DFT results

a single Mo adatom on Au(111) under 3% of biaxial tension by transition-state theory on r2SCAN+rVV10 (remark: not checked against measurements; the adatom is metastable, as it's lower once it enters or rearranges the surface; a lower route may have been missed; functionals disagree on its spin; the prefactor is assumed, and may be tenfold off) => rate per path of exchange with a surface atom (25 °C) 9.8e+06 s⁻¹, rate per path of exchange with a surface atom (100 °C) 1.2e+08 s⁻¹, rate per path of exchange with a surface atom (250 °C) 2e+09 s⁻¹, rate per path of exchange with a surface atom (400 °C) 9.7e+09 s⁻¹